Computed values

Co (space group #225), in tension along [111], other stresses relaxed | PBEsol (remark: past the first instability in PBEsol) | transverse strain along [11̄0] at 27.5% tensile strain -3.1 % | transverse strain along [11̄0] at 30% tensile strain -3.3 % | transverse strain along [11̄0] at 32.5% tensile strain -3.4 %
BeO (space group #186), wurtzite structure, in tension along [10-10], other stresses relaxed | r2SCAN | transverse strain along [1̄21̄0] at 1% tensile strain -0.2 % | transverse strain along [1̄21̄0] at 2.5% tensile strain -0.5 % | transverse strain along [1̄21̄0] at 5% tensile strain -0.9 % | transverse strain along [1̄21̄0] at 7.5% tensile strain -1.2 % | transverse strain along [1̄21̄0] at 10% tensile strain -1.5 % | transverse strain along [1̄21̄0] at 12.5% tensile strain -1.6 %
PtAl₂ (space group #225), fluorite-type structure, under a constant hydrostatic pressure of 8 GPa, in tension along [111], other stresses relaxed, stress and strain counted from the hydrostatic state | r2SCAN (remark: past the first instability in r2SCAN) | transverse strain along [11̄0] at 10% tensile strain -3.7 % | transverse strain along [11̄0] at 12.5% tensile strain -4.6 % | transverse strain along [11̄0] at 15% tensile strain -5.5 % | transverse strain along [11̄0] at 17.5% tensile strain -6.3 % | transverse strain along [11̄0] at 18.8% tensile strain -6.7 % | transverse strain along [11̄0] at 20% tensile strain -7.2 %
NiAl (space group #221), in tension along [210], other stresses relaxed | r2SCAN (remark: past the first instability in r2SCAN) | transverse strain ε⊥ orthogonal to [001] and the load under an applied tensile strain of 45% -10.9 %